Calculations on a fct FePt(110) slab (thickness t = 9.5 Å) with PBEsol yield a density of electronic states g(E) within roughly 0.2 eV on either side of the Fermi level of 0.854 states/eV per atom and a largest local magnetic moment (spin contribution) of 3.066 Bohr magnetons. With PBEsol, we obtain for a trigonal AsCoCuSb(11-20) slab in #156 (thickness t = 5.7 Å) an E_surf of 1.15 J/m^2. Calculations on rhombohedral ordered Cd0.5Zn0.5SnO3 in #146 with PBE yield an E_f of -1.43 eV/atom. With PBE+D3(BJ), we obtain for Br substituting for S in 2H-TaS2 in P63/mmc (1 in 16) a ΔE_sub of -0.23 eV.